Calculated properties

| compound | space group | theory | result |
|---|---|---|---|
| orthorhombic Pd4GeAs | Pnma, no. 62 | r2SCAN meta-GGA | partial DOS of Pd 4d states at E_F per eV and Pd atom 0.23; partial DOS of Ge 4s states at E_F per eV and Ge atom 0.048; partial DOS of Ge 4p states at E_F per eV and Ge atom 0.25; partial DOS of As 4s states at E_F per eV and As atom 0.11; partial DOS of As 4p states at E_F per eV and As atom 0.47 |
| tetragonal BaSnAs | P4/nmm, no. 129 | r²SCAN+rVV10 | partial DOS of Ba 5d states at E_F per eV and Ba atom 0.17; partial DOS of Sn 5s states at E_F per eV and Sn atom 0.048; partial DOS of Sn 5p states at E_F per eV and Sn atom 0.43; partial DOS of As 4s states at E_F per eV and As atom 0.003; partial DOS of As 4p states at E_F per eV and As atom 0.41 |
| hexagonal LaCuAu | P-6m2, no. 187 | r2SCAN meta-GGA | partial DOS of La 5d states at E_F per eV and La atom 0.97; partial DOS of La 4f states at E_F per eV and La atom 0.12; partial DOS of Cu 3d states at E_F per eV and Cu atom 0.061; partial DOS of Au 5d states at E_F per eV and Au atom 0.057 |
| cubic La3Rh3Te4 | I-43d, no. 220 | r2SCAN meta-GGA | partial DOS of La 5d states at E_F per eV and La atom 1.05; partial DOS of La 4f states at E_F per eV and La atom 0.16; partial DOS of Rh 4d states at E_F per eV and Rh atom 1.84; partial DOS of Te 5s states at E_F per eV and Te atom 0.023; partial DOS of Te 5p states at E_F per eV and Te atom 1.01 |
| hexagonal La3Ni2In3 | P-62m, no. 189 | r2SCAN meta-GGA | partial DOS of La 5d states at E_F per eV and La atom 0.73; partial DOS of La 4f states at E_F per eV and La atom 0.11; partial DOS of Ni 3d states at E_F per eV and Ni atom 0.38; partial DOS of In 5s states at E_F per eV and In atom 0.036; partial DOS of In 5p states at E_F per eV and In atom 0.68 |
| trigonal Ti4CSb2N | P-3m1, no. 164 | r2SCAN meta-GGA | partial DOS of Ti 3d states at E_F per eV and Ti atom 0.73; partial DOS of C 2p states at E_F per eV and C atom 0.075; partial DOS of Sb 5s states at E_F per eV and Sb atom 0.019; partial DOS of Sb 5p states at E_F per eV and Sb atom 0.35; partial DOS of N 2p states at E_F per eV and N atom 0.058 |
| hexagonal Hf4BiSbAs2 | P-6m2, no. 187 | r2SCAN meta-GGA | partial DOS of Hf 5d states at E_F per eV and Hf atom 0.43; partial DOS of Bi 6s states at E_F per eV and Bi atom 0.006; partial DOS of Bi 6p states at E_F per eV and Bi atom 0.035; partial DOS of Sb 5s states at E_F per eV and Sb atom 0.004; partial DOS of Sb 5p states at E_F per eV and Sb atom 0.031; partial DOS of As 4s states at E_F per eV and As atom 0.001 |
| tetragonal La2Cu3Ga4Ge | P-4m2, no. 115 | r2SCAN meta-GGA | partial DOS of Ge 4p states at E_F per eV and Ge atom 0.17 |
| orthorhombic Sc2Ni3Si5 | Ibam, no. 72 | r2SCAN meta-GGA | partial DOS of Sc 3d states at E_F per eV and Sc atom 0.42; partial DOS of Ni 3d states at E_F per eV and Ni atom 0.24; partial DOS of Si 3p states at E_F per eV and Si atom 0.16 |
| tetragonal ordered Pt3In0.75Ga0.25 | P4/mmm, no. 123 | r2SCAN meta-GGA | partial DOS of Pt 5d states at E_F per eV and Pt atom 0.87; partial DOS of In 5s states at E_F per eV and In atom 0.17; partial DOS of In 5p states at E_F per eV and In atom 0.11; partial DOS of Ga 4s states at E_F per eV and Ga atom 0.11; partial DOS of Ga 4p states at E_F per eV and Ga atom 0.12 |
| tetragonal LaRh4B4 | P42/n, no. 86 | r2SCAN meta-GGA | partial DOS of La 5d states at E_F per eV and La atom 0.31; partial DOS of La 4f states at E_F per eV and La atom 0.046; partial DOS of Rh 4d states at E_F per eV and Rh atom 0.35; partial DOS of B 2p states at E_F per eV and B atom 0.14 |
| tetragonal TaMn2Pd9 | P4/mmm, no. 123 | r2SCAN meta-GGA | partial DOS of Ta 5d states at E_F per eV and Ta atom 0.46; partial DOS of Mn 3d states at E_F per eV and Mn atom 0.18; partial DOS of Pd 4d states at E_F per eV and Pd atom 0.45 |